DFT results

GGA-PBE run on Mg6 Sb2 Si1 Te1 (Cmmm) finished: ρ_calc = 3.22 g/cm3, decomposition energy (negative if stable) = 118 meV/atom, cohesive energy per atom = 2.43 eV/atom